DFT results

r2SCAN with semicore states run on reduced-density amorphous InGaZnO4 (ρ = 5.24 g cm⁻³), Ga atom (bonded to 5 O at 1.83 to 2.04 Å), no defects, quench #3 (remark: such values missed their lab check; a learned potential made the glass) finished: ⁷¹Ga quadrupolar coupling constant C_Q = -27.8 MHz